formula	symmetry	method	remark	formation energy [eV per atom]	expt.
hexagonal HgO	P3121	revPBE+D3(BJ)	-	-0.27	formation enthalpy -90.5 kJ/mol (yellow, hexagonal)
CoAl3	P-6m2, no. 187	PET-OMat-S (machine-learned potential)	-	-0.14	CoAl3 (phase not stated): formation enthalpy -36.4 kcal/mol (298 K)
lanthanum orthoniobate (LaNbO4)	P-4m2, no. 115	DFT (PBE)	-	-2.83	-
Ru2CoNi	P3m1	MACE-MPA-0 (machine-learned potential)	-	0.12	-
CuGaSSe	Aem2, no. 39	DFT (PBE)	-	-0.50	-
CuPt-ordered Ga2AsSb	R3m	PET-MAD-S 1.6 (machine-learned potential)	-	-0.31	-
InGa2AlSe6	R3	DFT (PBE)	-	-0.50	-
Ca2CoSn2O7	P-42_1m, no. 113	PBE+U	-	-2.23	-
TiTa2Si6	C222, no. 21	DFT-LDA	-	-0.61	-
Mg3CdHg2Te6	Pm	PW91	doubtful: it includes the strain energy of another functional's geometry	-0.59	-
AlN	F-43m	DFT-LDA	-	-1.67	AlN (P63mc): formation enthalpy -318 kJ/mol (298.15 K)
SrY2SnO6	R32	SevenNet-l3i5+D3(BJ) (machine-learned potential)	-	-2.71	-
Tl5InBi6	I4/mmm, no. 139	PET-OMAD-S (machine-learned potential)	-	0.03	-
PtCoO2 delafossite	-	r2SCAN meta-GGA	-	-1.09	-
TiWB3	Cmcm, no. 63	DFT (PBE)	doubtful: it includes the strain energy of another functional's geometry	-0.52	-
cubic perovskite lead metastannate	-	SevenNet-0 (machine-learned potential)	-	-1.40	-
HfZrCuP	P21/m	MACE-MPA-0 (machine-learned potential)	-	-0.82	-
Si3CO8	C2, no. 5	SevenNet-0 (machine-learned potential)	-	-2.32	-
Sn3Zn2O5	R-3m	DFT (PBEsol)	-	-0.97	-
Li2CuMn3O8	R-3m, no. 166	DFT (PBE)	doubtful	-1.67	-
RuNi7Si4	P-3m1, no. 164	PET-OMat-S (machine-learned potential)	-	-0.48	-
InAl2BN4	P3m1, no. 156	DFT-LDA	-	-0.95	-
In2Fe2CSe	P4mm, no. 99	PET-OMat-S (machine-learned potential)	-	0.05	-
CrMn3Te4	C2/m	r2SCAN meta-GGA	doubtful: it includes the strain energy of another functional's geometry	-0.48	-